Simulation summary

We ran HSE06 on r2SCAN geometries on an O atom (bonded to 3 In at 2.11 Å) in amorphous InZnO_x (In/Zn = 5/1) (defect-free, quenched sample 5) (remark: such values missed their lab check; a learned potential made the glass) and found that its quadrupole coupling C_Q of ¹⁷O is 3.54 MHz.
We ran r²SCAN on an O atom (bonded to 3 Ga and 1 Zn at 1.96 to 2.08 Å) in amorphous Ga-Zn oxide (Ga:Zn = 5:1) (defect-free, quenched sample 3) (remark: such values missed their lab check; a learned potential made the glass) and found that its quadrupole coupling C_Q of ¹⁷O is 1.90 MHz and its field-gradient asymmetry η is 0.89.
We ran LAK on r2SCAN geometries on an O atom (bonded to 1 In and 3 Zn; 3.37 Å from the defect) at an O vacancy holding two H (charge 0; as two H on metals; the missing O was bonded to 2 In and 2 Zn; nearest metals In at 2.1 Å, Zn at 2.2 Å, Zn at 2.4 Å, In at 2.8 Å and Zn at 3.0 Å) in amorphous InZnO_x (In/Zn = 1/2) (remark: such values missed their lab check; a learned potential made the glass; includes a lasting rearrangement of the glass) and found that its quadrupole coupling C_Q of ¹⁷O is 3.10 MHz.
When an O atom (bonded to 3 Ga; 2.83 Å from the defect) at an O vacancy with one H 3.9 Å away (charge -1; as H on metal; the missing O was bonded to 1 In, 2 Ga and 1 Zn; the metals nearest to the vacant site are Zn at 1.5 Å, Ga at 1.8 Å, Ga at 2.1 Å, Zn at 2.6 Å and In at 3.6 Å) in non-crystalline In–Ga–Zn oxide with [In]:[Ga]:[Zn] = 2:3:1 is calculated with r²SCAN (remark: such values missed their lab check; a learned potential made the glass; metals trap two of the electrons, and in HSE06 such forms are almost never as stable as charge +1), the quadrupole coupling C_Q of ¹⁷O is 5.11 MHz and the field-gradient asymmetry η is 0.78.
When an O atom (bonded to 2 Ga and 1 Zn; 3.66 Å from the defect) at interstitial H (charge +1; as a hydroxyl; nearest metals Ga at 2.4 Å, Ga at 2.5 Å, Zn at 2.8 Å, Zn at 2.8 Å and Ga at 3.0 Å) in amorphous Ga-Zn oxide (Ga:Zn = 1:1) is calculated with HSE06 on r2SCAN geometries (remark: such values missed their lab check; a learned potential made the glass), the quadrupole coupling C_Q of ¹⁷O is 5.78 MHz.
We ran r²SCAN on an O atom (bonded to 2 Ga and 1 Zn; 3.29 Å from the defect) at an O vacancy (charge +2; the missing O was bonded to 1 Ga and 2 Zn; nearest metals Zn at 1.8 Å, Ga at 1.9 Å, Zn at 2.2 Å, Ga at 3.1 Å and Zn at 3.4 Å) in amorphous GaZnO_x (Ga/Zn = 1/2) (remark: such values missed their lab check; a learned potential made the glass; includes a lasting rearrangement of the glass) and found that its quadrupole coupling C_Q of ¹⁷O is 5.34 MHz and its field-gradient asymmetry η is 0.59.
When an O atom (neighbours Ga at 1.91 Å (which has 4 O), Ga at 1.98 Å (5 O), In at 2.27 Å (6 O), In at 2.40 Å (3 O); 2.51 Å from the defect) at an O vacancy with one H 2.6 Å away (charge -1; as H on metal; the missing O was bonded to 2 In and 1 Ga; the metals nearest to the vacant site are In at 1.4 Å, In at 1.9 Å, Ga at 2.2 Å, In at 3.4 Å and In at 3.4 Å) in amorphous InGaO_x (In/Ga = 2/1) is calculated with HSE06 on r2SCAN geometries (remark: such values missed their lab check; a learned potential made the glass; metals trap two of the electrons, and in HSE06 such forms are almost never as stable as charge +1), the quadrupole coupling C_Q of ¹⁷O is -4.57 MHz and the field-gradient asymmetry η is 0.58.
We ran HSE06 on r2SCAN geometries on an O atom (bonded to 1 In and 3 Zn; 3.53 Å from the defect) at an O vacancy (charge 0; the missing O was bonded to 1 In and 3 Zn; nearest metals Zn at 1.5 Å, Zn at 1.5 Å, In at 2.1 Å, Zn at 2.5 Å and Zn at 3.0 Å) in amorphous InZnO_x (In/Zn = 1/3) (remark: such values missed their lab check; a learned potential made the glass; it may ionize in a larger cell) and found that its quadrupole coupling C_Q of ¹⁷O is 4.01 MHz.
We ran LAK on r2SCAN geometries on an O atom (bonded to 3 Ga and 1 Zn; 3.16 Å from the defect) at an O vacancy (charge 0; the missing O was bonded to 3 Ga; nearest metals Ga at 1.3 Å, Ga at 1.8 Å, Ga at 2.9 Å, Zn at 3.4 Å and Ga at 3.5 Å) in amorphous GaZnO_x (Ga/Zn = 2/1) (remark: such values missed their lab check; a learned potential made the glass; includes a lasting rearrangement of the glass; the sign means little, as η is near 1) and found that its quadrupole coupling C_Q of ¹⁷O is -2.54 MHz.
We ran HSE06 on r2SCAN geometries on an O atom (bonded to 3 In and 1 Zn at 2.02 to 2.15 Å) in non-crystalline In–Ga–Zn oxide with [In]:[Ga]:[Zn] = 3:1:1 (defect-free, quenched sample 6) (remark: such values missed their lab check; a learned potential made the glass) and found that its quadrupole coupling C_Q of ¹⁷O is -1.92 MHz.
When an O atom (of a hydroxyl; neighbours In at 2.16 Å (which has 6 O), In at 2.23 Å (5 O), In at 2.51 Å (6 O); H at 0.988 Å; 0.99 Å from the defect) at interstitial H (charge +1; as a hydroxyl; nearest metals Ga at 2.6 Å, In at 2.6 Å, In at 2.8 Å, In at 3.0 Å and In at 3.3 Å) in amorphous In-Ga-Zn oxide (In:Ga:Zn = 4:1:1) is calculated with HSE06 on r2SCAN geometries (remark: such values missed their lab check; a learned potential made the glass; the structure isn't a minimum in HSE06; includes a lasting rearrangement of the glass; the sign means little, as η is near 1), the quadrupole coupling C_Q of ¹⁷O is -4.93 MHz and the field-gradient asymmetry η is 0.90.
When an O atom (bonded to 2 In and 1 Ga; to 1 In and 2 Ga without the defect; 1.54 Å from the defect) at an O vacancy holding two H (charge +2; as one H on metal and a hydroxyl; the missing O was bonded to 2 In and 1 Ga; nearest metals Ga at 1.9 Å, In at 2.3 Å, In at 2.4 Å, In at 3.4 Å and Ga at 3.5 Å) in amorphous InGaO_x (In/Ga = 1/2) is calculated with LAK on r2SCAN geometries (remark: such values missed their lab check; a learned potential made the glass; includes a lasting rearrangement of the glass), the quadrupole coupling C_Q of ¹⁷O is 4.74 MHz.
We ran HSE06 on r2SCAN geometries on an O atom (bonded to 3 Ga and 1 Zn; 3.07 Å from the defect) at an O vacancy holding one H (charge -1; as H on metal; the missing O was bonded to 2 Ga; nearest metals Ga at 1.9 Å, Ga at 2.3 Å, Zn at 2.6 Å, Ga at 2.9 Å and Zn at 3.0 Å) in amorphous In-Ga-Zn oxide (In:Ga:Zn = 1:4:1) (remark: such values missed their lab check; a learned potential made the glass; metals trap two of the electrons, and in HSE06 such forms are almost never as stable as charge +1) and found that its quadrupole coupling C_Q of ¹⁷O is -1.43 MHz.
When an O atom (bonded to 3 In and 1 Ga; 3.49 Å from the defect) at interstitial H (charge +1; as a hydroxyl; nearest metals In at 2.5 Å, In at 2.7 Å, In at 2.9 Å, In at 3.2 Å and In at 3.3 Å) in amorphous InGaO_x (In/Ga = 3/1) is calculated with HSE06 on r2SCAN geometries (remark: such values missed their lab check; a learned potential made the glass), the quadrupole coupling C_Q of ¹⁷O is 1.97 MHz.
When an O atom (bonded to 1 In and 2 Ga; to 2 In and 2 Ga without the defect; 2.78 Å from the defect) at an O vacancy with one H 3.3 Å away (charge -1; as H on metal; the missing O was bonded to 1 In and 2 Ga; the metals nearest to the vacant site are In at 1.5 Å, Ga at 1.7 Å, Ga at 2.7 Å, Ga at 3.5 Å and In at 3.7 Å) in amorphous InGaO_x (In/Ga = 1/1) is calculated with HSE06 on r2SCAN geometries (remark: such values missed their lab check; a learned potential made the glass; metals trap two of the electrons, and in HSE06 such forms are almost never as stable as charge +1), the quadrupole coupling C_Q of ¹⁷O is 6.38 MHz.
When an O atom (bonded to 1 In and 2 Ga at 1.81 to 2.33 Å) in non-crystalline In–Ga–Zn oxide with [In]:[Ga]:[Zn] = 2:1:2 (defect-free, quenched sample 5) is calculated with HSE06 on r2SCAN geometries (remark: such values missed their lab check; a learned potential made the glass), the quadrupole coupling C_Q of ¹⁷O is 5.56 MHz.
We ran LAK on r2SCAN geometries on an O atom (bonded to 1 In, 1 Ga and 1 Zn; 3.32 Å from the defect) at an O vacancy with one H 2.5 Å away (charge -1; as H on metal; the missing O was bonded to 2 In and 2 Zn; the metals nearest to the vacant site are In at 1.7 Å, Zn at 1.8 Å, In at 2.1 Å, Zn at 2.3 Å and Ga at 3.4 Å) in amorphous InGaZnO4 of low density (5.24 g/cm³) (remark: such values missed their lab check; a learned potential made the glass; it may ionize in a larger cell; metals trap two of the electrons, and in HSE06 such forms are almost never as stable as charge +1) and found that its quadrupole coupling C_Q of ¹⁷O is -4.46 MHz.
When an O atom (bonded to 3 Ga; 3.76 Å from the defect) at interstitial H (charge +1; as a hydroxyl; nearest metals Ga at 2.4 Å, Ga at 2.4 Å, Zn at 2.6 Å, Zn at 2.7 Å and In at 2.8 Å) in non-crystalline In–Ga–Zn oxide with [In]:[Ga]:[Zn] = 1:2:1 is calculated with LAK on r2SCAN geometries (remark: such values missed their lab check; a learned potential made the glass), the quadrupole coupling C_Q of ¹⁷O is 5.95 MHz.
We ran HSE06 on r2SCAN geometries on an O atom (bonded to 1 Ga and 3 Zn; 3.36 Å from the defect) at interstitial H (charge +1; as a hydroxyl; nearest metals Zn at 2.4 Å, Zn at 2.5 Å, Zn at 2.5 Å, Zn at 2.7 Å and In at 3.2 Å) in amorphous In-Ga-Zn oxide (In:Ga:Zn = 1:1:4) (remark: such values missed their lab check; a learned potential made the glass) and found that its quadrupole coupling C_Q of ¹⁷O is 4.09 MHz.
We ran HSE06 on r2SCAN geometries on an O atom (neighbours Ga at 1.84 Å (which has 4 O), Ga at 1.86 Å (4 O), In at 2.24 Å (5 O); 2.74 Å from the defect) at an O vacancy holding one H (charge +1; as H on metal; the missing O was bonded to 2 In and 1 Ga; nearest metals In at 1.9 Å, In at 2.1 Å, Ga at 2.8 Å, Zn at 3.3 Å and Ga at 3.4 Å) in amorphous In-Ga-Zn oxide (In:Ga:Zn = 1:3:2) (remark: such values missed their lab check; a learned potential made the glass) and found that its quadrupole coupling C_Q of ¹⁷O is 6.35 MHz and its field-gradient asymmetry η is 0.38.
When an O atom (bonded to 3 In; to 4 In without the defect; 3.60 Å from the defect) at an O vacancy with one H 2.8 Å away (charge -1; as H on metal; the missing O was bonded to 4 In; the metals nearest to the vacant site are In at 1.8 Å, In at 2.1 Å, In at 2.1 Å, In at 2.6 Å and In at 3.7 Å) in amorphous form of In₂O₃ is calculated with r²SCAN (remark: such values missed their lab check; a learned potential made the glass; it may ionize in a larger cell; metals trap two of the electrons, and in HSE06 such forms are almost never as stable as charge +1), the quadrupole coupling C_Q of ¹⁷O is 5.18 MHz and the field-gradient asymmetry η is 0.56.
We ran LAK on r2SCAN geometries on an O atom (of a hydroxyl; neighbours In at 2.16 Å (which has 6 O), In at 2.22 Å (5 O), Zn at 2.28 Å (5 O); H at 0.964 Å; 0.96 Å from the defect) at interstitial H (charge +1; as a hydroxyl; nearest metals In at 2.7 Å, In at 2.8 Å, Zn at 2.8 Å, Zn at 2.8 Å and Ga at 3.1 Å) in amorphous In-Ga-Zn oxide (In:Ga:Zn = 2:1:3) (remark: such values missed their lab check; a learned potential made the glass; includes a lasting rearrangement of the glass) and found that its quadrupole coupling C_Q of ¹⁷O is -7.13 MHz and its field-gradient asymmetry η is 0.38.
When an O atom (bonded to 4 Zn; 2.82 Å from the defect) at an O vacancy holding one H (charge -1; as H on metal; the missing O was bonded to 4 Zn; nearest metals Zn at 1.6 Å, Zn at 1.8 Å, Zn at 1.8 Å, Zn at 2.5 Å and Zn at 3.4 Å) in amorphous GaZnO_x (Ga/Zn = 1/5) is calculated with HSE06 on r2SCAN geometries (remark: such values missed their lab check; a learned potential made the glass; metals trap two of the electrons, and in HSE06 such forms are almost never as stable as charge +1), the quadrupole coupling C_Q of ¹⁷O is -3.08 MHz.
We ran LAK on r2SCAN geometries on an O atom (bonded to 3 Ga; 3.89 Å from the defect) at an O vacancy holding one H (charge +1; as H on metal; the missing O was bonded to 3 Ga; nearest metals Ga at 2.0 Å, Ga at 2.0 Å, Ga at 2.2 Å, Ga at 3.1 Å and Ga at 3.3 Å) in amorphous form of Ga₂O₃ (remark: such values missed their lab check; a learned potential made the glass) and found that its quadrupole coupling C_Q of ¹⁷O is 6.12 MHz.